Computed values

## amorphous In-Ga-Zn-O (In:Ga:Zn = 3:2:1), O atom (bonded to 3 In and 1 Ga; 3.38 Å from the defect) at an O vacancy holding one H (charge +1; as H on metal; the missing O was bonded to 1 In, 1 Ga and 1 Zn; nearest metals Ga at 1.8 Å, Zn at 1.9 Å, In at 2.3 Å, Ga at 3.2 Å and Ga at 3.5 Å)
r²SCAN results
remark: such values missed their lab check; a learned potential made the glass
electric quadrupole coupling constant C_Q of the O-17 nucleus: 2.63 MHz
EFG asymmetry parameter η: 0.64

## amorphous oxide of Ga and Zn in the atomic ratio 1:1, O atom (neighbours Ga at 1.86 Å (which has 4 O), Zn at 1.93 Å (4 O), Ga at 1.96 Å (5 O); 3.63 Å from the defect) at an O vacancy holding one H (charge -1; as H on metal; the missing O was bonded to 2 Ga and 1 Zn; nearest metals Ga at 1.2 Å, Ga at 1.7 Å, Zn at 2.7 Å, Ga at 3.5 Å and Zn at 3.6 Å)
HSE06 on r²SCAN geometries results
remark: such values missed their lab check; a learned potential made the glass; metals trap two of the electrons
electric quadrupole coupling constant C_Q of the O-17 nucleus: 6.03 MHz
EFG asymmetry parameter η: 0.35

## amorphous In-Zn oxide (In:Zn = 1:3), O atom (bonded to 1 In and 3 Zn; 3.25 Å from the defect) at an O vacancy holding one H (charge +1; as H on metal; the missing O was bonded to 4 Zn; nearest metals Zn at 1.9 Å, Zn at 2.0 Å, Zn at 2.0 Å, Zn at 3.0 Å and Zn at 3.5 Å)
HSE06 on r²SCAN geometries results
remark: such values missed their lab check; a learned potential made the glass; the sign means little, as η is near 1
electric quadrupole coupling constant C_Q of the O-17 nucleus: 1.52 MHz

## amorphous oxide of In and Ga in the atomic ratio 1:2, O atom (bonded to 2 In and 1 Ga; 3.88 Å from the defect) at interstitial H (charge +1; as a hydroxyl; nearest metals Ga at 2.5 Å, In at 2.9 Å, In at 2.9 Å, Ga at 3.0 Å and Ga at 3.2 Å)
r²SCAN results
remark: such values missed their lab check; a learned potential made the glass; the structure isn't a minimum in HSE06
electric quadrupole coupling constant C_Q of the O-17 nucleus: 5.45 MHz
EFG asymmetry parameter η: 0.20

## amorphous oxide of In and Ga in the atomic ratio 1:5, O atom (bonded to 3 Ga; 3.51 Å from the defect) at an O vacancy (charge +2; the missing O was bonded to 3 Ga; nearest metals Ga at 1.7 Å, Ga at 2.1 Å, Ga at 2.2 Å, Ga at 2.5 Å and Ga at 3.3 Å)
LAK on r²SCAN geometries results
remark: such values missed their lab check; a learned potential made the glass
electric quadrupole coupling constant C_Q of the O-17 nucleus: 4.49 MHz

## amorphous oxide of In and Zn in the atomic ratio 2:1, O atom (bonded to 3 In and 1 Zn; 2.79 Å from the defect) at an O vacancy holding two H (charge 0; as two H on metals; the missing O was bonded to 4 In; nearest metals In at 1.9 Å, In at 2.1 Å, In at 2.4 Å, In at 2.6 Å and In at 3.4 Å)
r²SCAN results
remark: such values missed their lab check; a learned potential made the glass
electric quadrupole coupling constant C_Q of the O-17 nucleus: -2.45 MHz
EFG asymmetry parameter η: 0.53

## amorphous Ga2O3, O atom (bonded to 3 Ga; 3.40 Å from the defect) at an O vacancy holding two H (charge +2; as one H on metal and a hydroxyl; the missing O was bonded to 3 Ga; nearest metals Ga at 1.9 Å, Ga at 2.3 Å, Ga at 2.5 Å, Ga at 2.7 Å and Ga at 2.9 Å)
HSE06 on r²SCAN geometries results
remark: such values missed their lab check; a learned potential made the glass
electric quadrupole coupling constant C_Q of the O-17 nucleus: 5.44 MHz

## amorphous In-Zn oxide (In:Zn = 1:5), O atom (bonded to 2 In and 2 Zn; 2.96 Å from the defect) at interstitial H (charge +1; as a hydroxyl; nearest metals Zn at 2.2 Å, Zn at 2.3 Å, Zn at 2.4 Å, Zn at 2.5 Å and Zn at 2.6 Å)
HSE06 on r²SCAN geometries results
remark: such values missed their lab check; a learned potential made the glass
electric quadrupole coupling constant C_Q of the O-17 nucleus: 2.17 MHz

## amorphous In-Ga-Zn oxide (In:Ga:Zn = 1:4:1), O atom (bonded to 3 Ga; 2.34 Å from the defect) at an O vacancy (charge 0; the missing O was bonded to 3 Ga; nearest metals Ga at 1.5 Å, Ga at 1.7 Å, Ga at 2.5 Å, Ga at 3.3 Å and Ga at 3.5 Å)
HSE06 on r²SCAN geometries results
remark: such values missed their lab check; a learned potential made the glass
electric quadrupole coupling constant C_Q of the O-17 nucleus: 4.79 MHz

## amorphous oxide of In and Zn in the atomic ratio 5:1, O atom (bonded to 3 In and 1 Zn; 3.34 Å from the defect) at interstitial H (charge -1; as a hydroxyl; nearest metals Zn at 2.5 Å, Zn at 2.7 Å, In at 2.8 Å, In at 2.8 Å and In at 2.9 Å)
LAK on r²SCAN geometries results
remark: such values missed their lab check; a learned potential made the glass; it may ionize in a larger cell; metals trap two of the electrons, and in HSE06 such forms are almost never as stable as charge +1
electric quadrupole coupling constant C_Q of the O-17 nucleus: 2.24 MHz

## amorphous InGaZnO4 (cooled at 3 K/ps), O atom (bonded to 1 In, 1 Ga and 1 Zn at 1.80 to 2.12 Å), defect-free, quenched sample 6
LAK on r²SCAN geometries results
remark: such values missed their lab check; a learned potential made the glass
electric quadrupole coupling constant C_Q of the O-17 nucleus: 4.37 MHz

## amorphous In-Ga-Zn-O (In:Ga:Zn = 4:1:1), O atom (bonded to 3 In and 1 Zn; 3.57 Å from the defect) at an O vacancy holding one H (charge +1; as H on metal; the missing O was bonded to 2 In and 1 Ga; nearest metals Ga at 1.7 Å, In at 2.4 Å, In at 2.6 Å, In at 3.3 Å and In at 3.6 Å)
HSE06 on r²SCAN geometries results
remark: such values missed their lab check; a learned potential made the glass
electric quadrupole coupling constant C_Q of the O-17 nucleus: -0.76 MHz

## amorphous Ga-Zn oxide (Ga:Zn = 1:5), O atom (bonded to 4 Zn; 3.26 Å from the defect) at an O vacancy holding two H (charge 0; as two H on metals; the missing O was bonded to 4 Zn; nearest metals Zn at 2.0 Å, Zn at 2.1 Å, Zn at 2.4 Å, Zn at 2.8 Å and Zn at 2.9 Å)
HSE06 on r²SCAN geometries results
remark: such values missed their lab check; a learned potential made the glass; includes a lasting rearrangement of the glass
electric quadrupole coupling constant C_Q of the O-17 nucleus: 2.09 MHz

## amorphous Ga-Zn oxide (Ga:Zn = 2:1), O atom (bonded to 4 Ga; to 3 Ga without the defect; 3.50 Å from the defect) at an O vacancy holding one H (charge -1; as H on metal; the missing O was bonded to 3 Ga; nearest metals Ga at 1.6 Å, Ga at 1.7 Å, Ga at 2.2 Å, Zn at 3.3 Å and Ga at 3.5 Å)
HSE06 on r²SCAN geometries results
remark: such values missed their lab check; a learned potential made the glass; metals trap two of the electrons
electric quadrupole coupling constant C_Q of the O-17 nucleus: 3.19 MHz

## amorphous oxide of In and Ga in the atomic ratio 1:1, O atom (bonded to 2 In and 1 Ga; 2.90 Å from the defect) at interstitial H (charge +1; as a hydroxyl; nearest metals Ga at 2.3 Å, Ga at 2.4 Å, Ga at 2.7 Å, Ga at 2.8 Å and In at 2.9 Å)
HSE06 on r²SCAN geometries results
remark: such values missed their lab check; a learned potential made the glass
electric quadrupole coupling constant C_Q of the O-17 nucleus: 5.67 MHz

## amorphous In-Ga-Zn-O (In:Ga:Zn = 1:3:2), O atom (bonded to 1 Ga and 2 Zn; 3.21 Å from the defect) at an O vacancy (charge +2; the missing O was bonded to 3 Ga; nearest metals Ga at 1.9 Å, Ga at 2.1 Å, Ga at 2.4 Å, Ga at 3.3 Å and Ga at 3.3 Å)
HSE06 on r²SCAN geometries results
remark: such values missed their lab check; a learned potential made the glass; includes a lasting rearrangement of the glass
electric quadrupole coupling constant C_Q of the O-17 nucleus: 4.99 MHz

## amorphous In-Zn oxide (In:Zn = 1:2), O atom (bonded to 2 In and 2 Zn; 3.68 Å from the defect) at interstitial H (charge -1; as a hydroxyl; nearest metals Zn at 2.5 Å, Zn at 2.6 Å, Zn at 2.6 Å, In at 2.7 Å and In at 2.7 Å)
HSE06 on r²SCAN geometries results
remark: such values missed their lab check; a learned potential made the glass; it may ionize in a larger cell; metals trap two of the electrons, and in HSE06 such forms are almost never as stable as charge +1; includes a lasting rearrangement of the glass
electric quadrupole coupling constant C_Q of the O-17 nucleus: -2.10 MHz

## amorphous oxide of In and Ga in the atomic ratio 2:1, O atom (bonded to 3 In at 2.06 to 2.12 Å), quenched structure 7, no defects
LAK on r²SCAN geometries results
remark: such values missed their lab check; a learned potential made the glass
electric quadrupole coupling constant C_Q of the O-17 nucleus: 5.23 MHz

## amorphous oxide of In and Zn in the atomic ratio 1:1, O atom (bonded to 2 In and 2 Zn at 1.96 to 2.33 Å), quenched structure 7, no defects
LAK on r²SCAN geometries results
remark: such values missed their lab check; a learned potential made the glass
electric quadrupole coupling constant C_Q of the O-17 nucleus: 1.12 MHz

## amorphous oxide of Ga and Zn in the atomic ratio 5:1, O atom (bonded to 2 Ga and 1 Zn; 3.00 Å from the defect) at an O vacancy holding one H (charge +1; as H on metal; the missing O was bonded to 3 Ga; nearest metals Ga at 1.8 Å, Ga at 2.1 Å, Ga at 2.9 Å, Ga at 3.1 Å and Ga at 3.7 Å)
HSE06 on r²SCAN geometries results
remark: such values missed their lab check; a learned potential made the glass; includes a lasting rearrangement of the glass
electric quadrupole coupling constant C_Q of the O-17 nucleus: 5.92 MHz

## amorphous In-Ga-Zn-O (In:Ga:Zn = 5:1:6), O atom (bonded to 2 In and 2 Zn; 2.83 Å from the defect) at an O vacancy (charge 0; the missing O was bonded to 4 Zn; nearest metals Zn at 1.5 Å, Zn at 1.6 Å, Zn at 1.7 Å, Zn at 2.9 Å and Zn at 3.2 Å)
LAK on r²SCAN geometries results
remark: such values missed their lab check; a learned potential made the glass
electric quadrupole coupling constant C_Q of the O-17 nucleus: 2.02 MHz

## amorphous Ga-Zn oxide (Ga:Zn = 1:2), O atom (bonded to 2 Ga and 1 Zn; 2.37 Å from the defect) at an O vacancy (charge +2; the missing O was bonded to 4 Zn; nearest metals Zn at 2.2 Å, Zn at 2.6 Å, Zn at 2.8 Å, Ga at 3.1 Å and Zn at 3.3 Å)
r²SCAN results
remark: such values missed their lab check; a learned potential made the glass; includes a lasting rearrangement of the glass
electric quadrupole coupling constant C_Q of the O-17 nucleus: 4.46 MHz
EFG asymmetry parameter η: 0.48

## amorphous In-Ga-Zn-O (In:Ga:Zn = 10:1:1), O atom (bonded to 3 In; 2.96 Å from the defect) at an O vacancy holding one H (charge -1; as H on metal; the missing O was bonded to 4 In; nearest metals In at 2.0 Å, In at 2.0 Å, In at 2.5 Å, In at 2.5 Å and Zn at 3.4 Å)
r²SCAN results
remark: such values missed their lab check; a learned potential made the glass; it may ionize in a larger cell; metals trap two of the electrons, and in HSE06 such forms are almost never as stable as charge +1
electric quadrupole coupling constant C_Q of the O-17 nucleus: 5.85 MHz
EFG asymmetry parameter η: 0.36

## In2O3 (amorphous), O atom (bonded to 3 In; to 4 In without the defect; 2.66 Å from the defect) at an O vacancy (charge +2; the missing O was bonded to 3 In; nearest metals In at 2.3 Å, In at 2.3 Å, In at 2.6 Å, In at 3.0 Å and In at 3.5 Å)
r²SCAN results
remark: such values missed their lab check; a learned potential made the glass; includes a lasting rearrangement of the glass
electric quadrupole coupling constant C_Q of the O-17 nucleus: 5.31 MHz
EFG asymmetry parameter η: 0.46

## amorphous In-Ga oxide (In:Ga = 3:1), O atom (bonded to 3 In at 2.05 to 2.10 Å), defect-free, quenched sample 7
r²SCAN with semicore states results
remark: such values missed their lab check; a learned potential made the glass
electric quadrupole coupling constant C_Q of the O-17 nucleus: 4.47 MHz

## amorphous In-Ga-Zn-O (In:Ga:Zn = 2:3:1), O atom (bonded to 1 In, 1 Ga and 1 Zn; 3.54 Å from the defect) at interstitial H (charge -1; as a hydroxyl; nearest metals Zn at 2.4 Å, Ga at 2.6 Å, In at 2.7 Å, In at 2.8 Å and Ga at 3.0 Å)
LAK on r²SCAN geometries results
remark: such values missed their lab check; a learned potential made the glass; it may ionize in a larger cell; metals trap two of the electrons, and in HSE06 such forms are almost never as stable as charge +1
electric quadrupole coupling constant C_Q of the O-17 nucleus: 3.58 MHz

## amorphous In-Ga-Zn-O (In:Ga:Zn = 2:1:3), O atom (bonded to 4 Zn at 1.93 to 2.06 Å), quenched structure 5, no defects
r²SCAN with semicore states results
remark: such values missed their lab check; a learned potential made the glass
electric quadrupole coupling constant C_Q of the O-17 nucleus: 1.62 MHz

## amorphous In-Ga-Zn oxide (In:Ga:Zn = 3:1:1), O atom (bonded to 4 In at 2.11 to 2.61 Å), defect-free, quenched sample 7
LAK on r²SCAN geometries results
remark: such values missed their lab check; a learned potential made the glass
electric quadrupole coupling constant C_Q of the O-17 nucleus: 3.79 MHz

## amorphous In-Ga-Zn-O (In:Ga:Zn = 2:1:2), O atom (bonded to 1 In, 1 Ga and 2 Zn; 3.51 Å from the defect) at an O vacancy (charge +2; the missing O was bonded to 2 In and 1 Zn; nearest metals In at 2.3 Å, Zn at 2.6 Å, Zn at 2.8 Å, In at 2.9 Å and Zn at 3.2 Å)
LAK on r²SCAN geometries results
remark: such values missed their lab check; a learned potential made the glass
electric quadrupole coupling constant C_Q of the O-17 nucleus: 1.02 MHz

## amorphous In-Ga-Zn-O (In:Ga:Zn = 1:3:6), O atom (neighbours Zn at 1.86 Å (which has 3 O), Ga at 1.86 Å (4 O), Zn at 1.95 Å (4 O); 2.97 Å from the defect) at an O vacancy holding one H (charge +1; as H on metal; the missing O was bonded to 4 Zn; nearest metals Zn at 1.8 Å, Zn at 2.1 Å, Zn at 2.7 Å, Zn at 2.8 Å and Ga at 3.5 Å)
LAK on r²SCAN geometries results
remark: such values missed their lab check; a learned potential made the glass
electric quadrupole coupling constant C_Q of the O-17 nucleus: 4.08 MHz
EFG asymmetry parameter η: 0.12

## amorphous In-Ga-Zn-O (In:Ga:Zn = 1:1:4), O atom (bonded to 1 In, 1 Ga and 1 Zn; 3.15 Å from the defect) at an O vacancy (charge 0; the missing O was bonded to 3 Zn; nearest metals Zn at 1.6 Å, Zn at 1.7 Å, Zn at 2.1 Å, Zn at 3.0 Å and Zn at 3.0 Å)
HSE06 on r²SCAN geometries results
remark: such values missed their lab check; a learned potential made the glass
electric quadrupole coupling constant C_Q of the O-17 nucleus: 4.00 MHz